Computed values

compound; space group; method; remark; mean electron mass [electron masses]
triclinic At2Ca3I4; P-1, #2; r2SCAN+D3(BJ); doubtful; 0.73
rhombohedral C7Si4Zr3; R3m, #160; DFT (PBEsol); -; 0.52
rhombohedral Mg6SeTe5; R3, #146; DFT (PBEsol); -; 0.18
Be3HgS3Se; R3m; DFT (LDA); doubtful: the gap is so narrow that the bands may be inverted; 0.15
monoclinic Br3ClH3I2Li3; Cm, #8; DFT (r2SCAN); -; 0.51
Ca2CdI6; C2/m; DFT (LDA); doubtful; 0.30
SnGeSSe; Pmn21; r2SCAN+rVV10; doubtful; 0.25
BeCd3Te2Se2; Cmm2; BEEF-vdW; -; 0.10
triclinic ordered SrSi1.5Ge0.5O5; P-1, #2; DFT (r2SCAN); -; 0.50
monoclinic ordered BaO4I0.5Br1.5; C2, #5; SOGGA; -; 0.68
monoclinic Cs2Pb2Se4Sr; C2/m, #12; r2SCAN+rVV10; -; 0.37
AlGeTe; R-3m; rev-vdW-DF2; -; 0.05